Simulation summary

[DFT-r2SCAN] Mg2SeS (R-3m, No. 166), (10-11) surface plane, terminated by half a layer of Se over Mg: average surface stress (f_xx + f_yy)/2 (positive in tension) = 0.7 N/m
[DFT-HSE06] dmitryivanovite (monocalcium aluminate), Ca-on-Al antisite defect (Ca_{Al}), 4e (0.3, 0.1, 0.89): E(1+/2+) - E_VBM = 0.03 eV, E_CBM - E(1+/2+) = 6.23 eV, E(1−/1+) - E_VBM = 1.96 eV, E_CBM - E(1−/1+) = 4.30 eV
[DFT-r2SCAN] Ni2In-type Zr2Al, dilute Si impurity (remark: it replaces Al): enthalpy of solution at saturation = 0.55 eV, volume change ΔV = -5.2 Å³ per solute atom
[r2SCAN+rVV10 with HSE06 band edges] Zn3TeSe2 (Cc, No. 9), Zn vacancy (V_{Zn}), Wyckoff site 4a, x = 0.02, y = 0.24, z = 0.5: E(0/2+) - E_VBM = 0.06 eV, E_CBM - E(0/2+) = 2.21 eV, E(2−/0) - E_VBM = 0.44 eV, E_CBM - E(2−/0) = 1.83 eV